[HSE06-D3//r²SCAN+rVV10] HCl on the bare surface of amorphous Al2O3, molecular adsorbate, areal density 0.90 nm⁻² (remark: not checked against measurements; one small patch, and a learned potential made the glass; at best metastable, as a reacted form is lower in r2SCAN+rVV10): adsorption energy E_ads (negative = exothermic) = -0.60 eV
[rev-vdW-DF2//r²SCAN+rVV10] Si(OEt)4 adsorbed on a free monolayer of MoS2, molecular adsorbate, areal density 0.72 nm⁻² (remark: not checked against measurements): adsorption energy E_ads (negative = exothermic) = -0.69 eV
[r²SCAN+rVV10] BuPO3H2 adsorbed on hydroxylated monoclinic HfO2(-111), with 2.3 terminal OH and 2.3 bridging OH per nm², molecular adsorbate, areal density 0.76 nm⁻² (remark: not checked against measurements; at best metastable, as a reacted form is lower in r2SCAN+rVV10): adsorption energy E_ads (negative = exothermic) = -2.67 eV
[HSE06-D3//r²SCAN+rVV10] atomic F adsorbed on bare α-quartz SiO2(0001), closed by siloxane bridges, θ = 0.70 nm⁻² (remark: not checked against measurements; a bond of the surface opens): adsorption energy E_ads (negative = exothermic) = -1.83 eV, adsorption energy relative to ½ F2 = -1.06 eV
[ωB97M-V//r²SCAN+rVV10] SiMe3Cl adsorbed on Si0.5Ge0.5(100), with OH on each dimer's Si and H on its Ge, on alternate sides of the row, molecular adsorbate, areal density 0.82 nm⁻² (remark: not checked against measurements; one random arrangement of the alloy): adsorption energy E_ads (negative = exothermic) = -0.56 eV
[RPBE//rev-vdW-DF2] Mo(N(CH3)2)4 adsorbed on Mo(110) precovered with 14.3 Si per nm², 1.75 nm² cell (remark: the same calculation in rev-vdW-DF2 missed its lab check on clean surfaces; includes a transfer of charge that depends on the cell, and is probably overstated): E_ads (negative if bound) = -0.17 eV
[RPBE-D3//r²SCAN+rVV10] CoCp(CO)2 adsorbed on fluorinated β-Ga2O3(010), with 2.9 terminal F and 8.7 bridging F per nm², coverage 0.73 per nm², intact (remark: not checked against measurements; the surface is metastable, as it has a lower form; a bond of the surface opens): adsorption energy E_ads (negative = exothermic) = -1.42 eV
[rev-vdW-DF2] Hf(NEtMe)4 adsorbed on Ru(0001), with a quarter layer of O in hcp hollows (2×2), molecular adsorbate, areal density 0.57 nm⁻² (remark: not checked against measurements): adsorption energy E_ads (negative = exothermic) = -2.24 eV
[HSE06-D3//r²SCAN+rVV10] HF on amorphous Si3N4 with fluorine at 4.3 per nm² and NH at 4.3 per nm², molecular adsorbate, areal density 0.86 nm⁻² (remark: not checked against measurements; one small patch, and a learned potential made the glass; the surface is metastable, as it has a lower form): adsorption energy E_ads (negative = exothermic) = -0.57 eV
[r²SCAN+rVV10//rev-vdW-DF2] SiHI3 adsorbed on the Si-terminated C54 TiSi2(111) surface (remark: the same calculation in rev-vdW-DF2 missed its lab check; some starts fell apart, so it may be short-lived): E_ads (negative if bound) = -0.64 eV, formation energy taking HI(g), SiH4(g) and H2(g) as reference states = -2.75 eV
[rev-vdW-DF2//r²SCAN+rVV10] Sn(NMe2)4 adsorbed on chlorinated rutile TiO2(110), with 2.6 terminal Cl and 2.6 bridging Cl per nm², molecular adsorbate, areal density 0.87 nm⁻² (remark: not checked against measurements; the gap nearly closes, so it's sensitive to the cell and method; depends on the slab's thickness; a bond of the surface opens): adsorption energy E_ads (negative = exothermic) = -1.11 eV
[rev-vdW-DF2] Si2H6 adsorbed on Si-terminated TiSi(210) (axes b < c < a) (remark: this method missed its lab check; an adsorbate has partly split): E_ads (negative if bound) = -1.93 eV, formation energy relative to SiH4(g) and H2(g) = -1.82 eV